| crystal | space group | case | method | work function [eV] |
|---|---|---|---|---|
| KSnTe2 | I4/mcm | (211) surface | r²SCAN | 3.81 |
| La2GeS | I41/amd | (100) facet | r²SCAN | 3.22 |
| SrIrIn2 | Cmcm | (041) facet | r²SCAN | 3.34 |
| ScSe3 | P21/m | (100) facet | r²SCAN+rVV10 | 5.63 |
| AlB2-type yttrium diboride | P6/mmm | (10-11) facet | r²SCAN | 3.20 |
| Heusler Ni2ZrIn | Fm-3m | (110) facet, treated as non-magnetic | r²SCAN | 4.03 |
| TbMn2Ge2 | I4/mmm | (112) surface | r²SCAN | 4.20 |
| Sr3Sn5 | Cmcm | (101) facet | r²SCAN | 3.54 |
| BiScS2 | P21/m | (101) facet | r²SCAN+rVV10 | 4.72 |
| Zr2TaB6 | P6/mmm | (11-21) surface | r²SCAN | 4.25 |
| In3Te2 | R-3m | (01-18) facet | r²SCAN | 4.35 |
| BaAl5 | P6/mmm | (10-10) facet | r²SCAN+rVV10 | 2.77 |
| TaNi | R-3m | (01-18) facet | r²SCAN | 4.08 |
| CuAl2-type Ta2Ni | - | (312) facet, treated as non-magnetic | r²SCAN | 4.25 |
| Ti5Ge2Si2 | Cmce | (201) facet | r²SCAN | 4.39 |
| YPdSi | Pmmn | (010) surface | r²SCAN | 2.27 |